formula	space group	system	method	remark	result
2-atom Pd cluster on α-cristobalite SiO2(101) at 4.9 F nm⁻²	-	lowest-energy geometry found, no chemical reaction with the support	HSE06+D3(BJ)//r2SCAN+rVV10	the same calculation in r2SCAN+rVV10 missed its lab check	cohesive energy per atom of the adsorbed cluster, including its bonding to the surface, vs. free atoms (positive = bound) 0.79 eV
additional iridium atom in the amorphous Si4O5N2 matrix	-	averaged over cells with only the lowest-energy site of each counted	r2SCAN	not checked against measurements; a learned potential made the glass	trap level Et − Ev (+/0) 1.12 eV; acceptor ionization energy (0/-) 2.74 eV
hydroxyl-covered α-Al2O3(0001) surface bearing 15.3 bridging OH groups nm⁻²	-	reaction O-AlMeCl* + O3 → O-AlCl(OOOMe)* (oxidant's insertion; following O-H* + AlMe2Cl → O-AlMeCl* + CH4; the grafted Al is bonded to one O and two OH of the surface), 1.37 nm² surface cell	r2SCAN+rVV10	-	d_Al-O (new bond, final state) 1.85 Å; d_C-O (new bond, final state) 1.42 Å
baddeleyite-type hafnium oxide	-	Sc substitutional on Hf neighboring Cu in an interstitial position, charge +1, spin 1/2, about C1 symmetry, nucleus: O with 1 Cu at 1.90 Å, 2 Hf at 2.10 to 2.17 Å and 1 Sc at 2.22 Å, 1.9 Å from the atom with the most spin	HSE06	-	¹⁷O A-tensor eigenvalue of smallest magnitude -17.0 MHz; intermediate-magnitude principal value of the ¹⁷O hyperfine tensor -17.1 MHz; ¹⁷O HFC principal value Aii (greatest in magnitude) -66.4 MHz; A_iso^core(¹⁷O) 13.1 MHz
purple plague	Fm-3m	Hf dissolved, chemical potentials bounded by the elemental phases or spontaneous vacancy formation, competing compounds not considered	r2SCAN	this method missed its lab check	equilibrium activation energy Q for diffusion via Al vacancies in the Au-rich limit, measured from its lowest-energy site 2.16 eV; Q (V_Al mechanism, equilibrium, Al-rich, from the most stable site) 2.89 eV
the reaction CH3OH* → CH3O* + H* on Ru(10-15) precovered with 1.8 (EtCp) per nm²	-	1.69 nm² cell	rev-vdW-DF2	not checked against measurements	ΔrE for separately adsorbed species -1.04 eV
Si3H8* dissociation to SiH3SiHSiH3* + H* on the (111) face of Si-terminated CoSi2 carrying 3.6 CO per nm²	-	surface cell area 1.12 nm²	harmonic transition-state theory on RPBE//rev-vdW-DF2	an adsorbed state may be short-lived	log10 kb (s⁻¹ per site, unit coverages) at 300 °C 5.0
SiO2 on InGaZnO4 (both amorphous, model 2)	-	O atom (bonded to 2 Si at 1.61 to 1.62 Å with an angle of 142°; 2.9 Å from the defect's centre; 2.4 Å into the amorphous SiO2 from the interface) at an O vacancy with added Cl (charge +1; 0.4 Å into the amorphous SiO2 from the interface) in a stack	PBEsol ΔSCF on HSE06 geometries	atoms' shifts narrowly missed their lab check; one small model of the interface; includes a wider rearrangement of the stack	O 1s CLS vs. the same atom with the defect absent -0.47 eV; initial-state term of ΔEB(O 1s) relative to the same atom in the defect-free model -0.91 eV; final-state contribution to the O 1s core-level shift relative to the same atom without the defect 0.44 eV